First-principles data

Formula, Space group, System, Functional, Remark, Volume [Å^3/atom]
CTa2Zr, "P63/mmc, #194", -, r2SCAN, -, 16
CoRh4, "C2/m, #12", -, HSE06, doubtful, 13
MoPtTi4, "P4/mmm, #123", -, HSE03, -, 16
GeTi3C3Sn, Amm2, -, r2SCAN, -, 16
ordered RbMg0.5Hg0.5F3, "Fm-3m, #225", -, r2SCAN, -, 16
AuBiIn, "P63mc, #186", -, AM05, -, 26
cubic BaMoO3, -, -1% strain applied along the [001] axis, PET-OMat-S (machine-learned potential), -, 14
ordered Hf0.5Ti0.5SeTe, "Pm, #6", under biaxial strain of +1.5% in the (100) plane, r2SCAN+rVV10, -, 27
ordered ZnS0.5Se0.5, "P-4m2, #115", under biaxial strain of +0.8% in the (001) plane, LAK, -, 22
Zn2SnSiAs4, I-42m, -, MACE-MPA-0 (machine-learned potential), -, 24
AlMo, "P4/mmm, #123", -, rMS-RPBEl, -, 15
BiCdI6Rb, "P312, #149", pressurized to 3 GPa, PBEsol, -, 39
VPtGa2, P4/mmm, -, r2SCAN, -, 14
LaMnO6Sb, "P312, #149", -, B1WC, -, 13
ordered Mg0.8Zn0.2S0.6Se0.4, "Cm, #8", -, BLYP, -, 25
N6NbTa5, "P-6, #174", -, PET-OMAD-S (machine-learned potential), -, 11
MoTa7, "Cmmm, #65", under biaxial strain of -2.4% in the (010) plane, optPBE-vdW, -, 18
InLaSe2, "P21/m, #11", -, LDA, -, 25
Al2BCu6, "Fm-3m, #225", -, PBEsol, -, 12
ordered Ga0.25Al0.75As0.75Sb0.25, "P3m1, #156", under biaxial strain of +2.4% in the (0001) plane, PBEsol, -, 25
IrLaPSi, "P4/nmm, #129", -, LDA, -, 19
Ag2PdY3, "P4/mmm, #123", -, mBEEF, -, 23
BSi2As, I-42d, +0.75% biaxial strain in the (001) plane, MACE-MPA-0 (machine-learned potential), -, 16
ordered Sn0.3Si0.7, "I-4m2, #119", pressurized to 0.5 GPa, PBEsol, -, 24